First-principles data

## TlNa₂KBrCl₃ (Pm)
HSE03 results
longitudinal sound speed in the polycrystalline material: 3.090 km s⁻¹
v_t (polycrystal): 1.694 km s⁻¹
θ_D from elastic constants: 183.4 K

## Sr2MgAlIn2 (Cm)
PBEsol results
longitudinal sound speed in the polycrystalline material: 4.012 km s⁻¹
v_t (polycrystal): 2.379 km s⁻¹
θ_D from elastic constants: 258.4 K